DFT results

compound & system & functional & remark & result \\
\hline
a shorted capacitor of wurtzite Al0.67Sc0.33N (0001) between Mo(110) electrodes & 8 cation planes thick, ordered alloy with zigzag chains of the rarer cation, at -1% biaxial strain, bcc Mo strained to fit the film, abrupt single-domain model, at the interface that the polarization points toward & r2SCAN+rVV10 & not checked against measurements; the electrode is strained by up to 5.3%; the film reconstructed here & distance from the film's outermost cations to the electrode's first plane 2.55 Å; buckling of the electrode's first plane 0.28 Å; Bader charge of the nearer half of the electrode -3.01 e/nm²; mean Bader charge of the film's outermost N -2.19 e; greatest height of the film's N beyond its outermost cations 0.77 Å \\
FE Hf$_{0.5}$Zr$_{0.5}$O$_{2}$(001) (Pca2_1) between (001)-oriented nickel plates with no voltage across them & 10 cation planes thick, ordered alloy, fcc Ni strained to fit the film, abrupt single-domain model, polarization relative to cubic fluorite, at the interface P points toward & r2SCAN+rVV10 & not checked against measurements & distance from the film's outermost cations to the electrode's first plane 2.29 Å; buckling of the electrode's first plane 0.47 Å; Bader charge of the nearer half of the electrode -1.19 e/nm²; mean magnetic moment in the electrode's first plane 0.64 μB; mean Bader charge of the film's outermost O -1.26 e; greatest height of the film's O beyond its outermost cations 0.57 Å \\